DFT results

At the LDA level, Y$_{2}$BiCu$_{3}$O$_{6}$ in C2/m (remark: doubtful: it includes the strain energy of another functional's geometry) shows an energy of mixing from YCuO2 and BiCuO2 in the R-3m structure of -10.89 meV/atom.

At the LDA level, YBi$_{2}$Cu$_{3}$O$_{6}$ in C2/m (remark: doubtful: it includes the strain energy of another functional's geometry) shows an energy of mixing from YCuO2 and BiCuO2 in the R-3m structure of -11.55 meV/atom.